Simulation summary

| Crystal | Space group | Theory | ⟨ωp⟩ [eV] |
|---|---|---|---|
| SnNb5Se8 | C2/m | r²SCAN, from the Fermi surface | 1.75 |
| Ba3 N1 Tl1 | P6₃/mmc | PBEsol, from the Fermi surface | 2.84 |